DFT results

The N_i–P_Ru defect pair in Ru in P6$_{3}$/mmc (96-site supercell, 4.45 Å apart, sharing 1 host neighbour, N beside 6 Ru) was studied in r2SCAN, where its displacement of P off the lattice site equals 0.24 Å. Within r2SCAN, the C_i–P_Mo defect pair in Mo in Im$\bar{3}$m (108-site supercell, 1.76 Å apart, sharing no host neighbours, C beside 5 Mo) is found to have a displacement of P off the lattice site of 0.49 Å.